With GFN1-xTB (tight binding), we obtain for monoclinic ordered In0.5Ga1.5O3 (space group Cm, No. 8) (-0.5% (010) biaxial strain) an E_strained − E_unstrained of 0.305 meV atom⁻¹ and an average in-plane stress (σ_xx + σ_yy)/2 (tensile > 0) of -0.763 GPa.
With PET-OMat-S (machine-learned potential), we obtain for IrCo (space group R-3m) (+1.6% uniaxial strain along [11-20], other dimensions held) (remark: not the ground state) an E_strained − E_unstrained of 4.371 meV atom⁻¹ and a uniaxial stress σ (positive in tension) of 6.628 GPa.
Calculations on an ultrathin sheet of YCl3 (strained +0.75% along both in-plane axes) with PET-OMAD-S (machine-learned potential) yield an E_strained − E_unstrained of 0.444 meV atom⁻¹ and a mean in-plane stress (σ_xx + σ_yy)/2 (negative in compression) of 0.183 N/m.
Calculations on Sn2GeSi5 (space group R3m) (+1% biaxial strain in the (100) plane) with PET-OMat-S (machine-learned potential) yield an E_strained − E_unstrained of 2.100 meV atom⁻¹ and an average in-plane stress (σ_xx + σ_yy)/2 (tensile > 0) of 1.371 GPa.
With rVV10, we obtain for h-BN (-0.75% uniaxial strain parallel to [1-100]) an E_strained − E_unstrained of 1.348 meV atom⁻¹ and a uniaxial stress σ (positive in tension) of -6.220 GPa.
With RPBE, we obtain for hexagonal RbPb2PBr2 (space group P-6m2, No. 187) (+2% (0001) biaxial strain) an E_strained − E_unstrained of 3.862 meV atom⁻¹ and an average in-plane stress (σ_xx + σ_yy)/2 (tensile > 0) of 0.839 GPa.
With PBE+D3(BJ), we obtain for orthorhombic NbMo3S8 (space group Imm2, No. 44) (+0.5% (001) biaxial strain) an E_strained − E_unstrained of 0.249 meV atom⁻¹ and an average in-plane stress (σ_xx + σ_yy)/2 (tensile > 0) of 0.711 GPa.
Calculations on orthorhombic MgGeN2 (+1.5% uniaxial strain parallel to [001]) with DFT (PBEsol) yield an E_strained − E_unstrained of 1.865 meV atom⁻¹ and a uniaxial stress σ (positive in tension) of 3.552 GPa.